DFT results

compound	space group	system	expt.	method	remark	result
(0001) rh-In<sub>2</sub>O<sub>3</sub> surface	-	film 9.7 angstroms in thickness	In2O3 (Ia-3): ionisation energy 8.15 eV	r2SCAN	-	E<sub>vac</sub> − E<sub>VBM</sub> 6.78 eV
KAuC<sub>2</sub>N<sub>2</sub>	R-3	potassium-site strontium (Sr<sub>K</sub>) (site 1 of 2), 1 out of 6	-	PBEsol	doubtful: it includes the strain energy of another functional's geometry	energy of substitution -0.96 eV
TiNiSi<sub>2</sub>	-	thin (100)-oriented layer, roughly 8 angstroms thick, using the ordered phase's crystallographic axes, outermost titanium atoms replaced by niobium	-	PBE	-	average nearest-neighbor distance 2.404 Å; thickness between the outermost atoms 6.066 Å; minimum distance d<sub>min</sub> from a substitution site to any atom in the rest of the slab 2.502 Å
ordered Zn<sub>0.25</sub>Cd<sub>0.75</sub>Te<sub>0.5</sub>Se<sub>0.5</sub>	Fmm2	-	-	PBE	-	isotropic aggregate V<sub>S</sub> 1.722 km/s; elastic-constant Debye temperature T<sub>D</sub> 182.6 K
Al4AsP3	P-43m	-	-	r2SCAN+D3(BJ)	-	m<sub>e</sub>* 0.30 m_0
Nb	Im-3m	(111) surface, 5.7 Å film	-	PBE	-	density of electronic states g(E) within roughly 0.2 eV on either side of the Fermi level 0.870 states/eV per atom
Sn4Se3S5	-	sheet	-	PET-OMat-S (machine-learned potential)	doubtful: the cell and its end members may not have kept one structure	mixing enthalpy ΔH<sub>mix</sub> with respect to SnSe<sub>2</sub> and SnS<sub>2</sub> in the same 2D structure 6.790 meV/atom
In2SeS	R3m	sheet, 1 layer	-	BLYP+D3(BJ)	doubtful	EA 4.49 eV